DFT results

Crystal, Case, Method, Remark, Reaction energy from separated reactants to separated products [eV]
"threefold-coordinated Ge atom with one dangling bond and three Ge neighbours, near the interface between SiO2 and Ge(001)", "0.7 Å into the Ge from interface 1, total charge 0, reaction: Ge• + HF → Ge-F + H", LC-ωPBE, one path at one site in one model; an end point may not be fully relaxed; not checked against measurements, 1.14
Ge dangling-bond centre with two Ge and one Si neighbours near the interface of SiO2 and relaxed Si0.25Ge0.75(001), "0.5 Å into the Si0.25Ge0.75 from interface 2, total charge 0, reaction: Ge• + HF → Ge-F + H", hybrid DFT (HSE06), one path at one site in one model; not checked against measurements, 1.14
Si dangling bond with two Si and one O back bonds near the Si(001)/HfO2 interface, "0.6 Å into the Si from interface 2, the lower (001) face of Si against HfO2, total charge 0, reaction: Si• + H2 → Si-H + H", hybrid DFT (HSE06), one path at one site in one model; this method missed its lab check, 0.96
a Si dangling bond (backed by two Si and one Ge) near the interface of HfO2/SiO2 on Si0.75Ge0.25(001) strained to Si, "0.4 Å into the Si0.75Ge0.25 from interface 1, the upper (001) face of Si0.75Ge0.25 against SiO2, total charge 0, reaction: Si• + H2 → Si-H + H", hybrid DFT (HSE06), one path at one site in one model; this method missed its lab check, 1.07
"threefold-coordinated Ge atom with one dangling bond and three Ge neighbours, near the interface between Al2O3 and Ge(001)", "0.6 Å into the Ge from interface 2, the lower (001) face of Ge against Al2O3, total charge 0, reaction: Ge• + H2 → Ge-H + H", HISS, one path at one site in one model; an end point may not be fully relaxed; not checked against measurements, 1.43
two-Si-backed N dangling-bond trap near Si3N4 on polar-face Al0.25Ga0.75N, "2.7 Å into the amorphous Si3N4 from interface 1, the metal face, (0001), of Al0.25Ga0.75N against Si3N4, total charge 0, reaction: N• + H2 → N-H + H", hybrid DFT (HSE06), one path at one site in one model; the dangling bond's spin starts on another atom; not checked against measurements, -0.29
In dangling bond (back-bonded to two As and one O) near the Al2O3/In-terminated InAs(001) interface, "0.7 Å into the InAs from interface 2, the lower cation-terminated (001) face of InAs against Al2O3, total charge 0, reaction: In• + H2 → In-H + H", hybrid DFT (HSE06), one path at one site in one model; not checked against measurements, 2.15